{"formula": "(01-12)-oriented Ce2NiRh3 surface", "sg": "#166", "xc": "r²SCAN", "surface energy [J/m²]": 1.43}
{"formula": "(1 0 0)-oriented spinel MgCr2O4 surface", "xc": "r2SCAN+U", "surface energy [J/m²]": 1.63}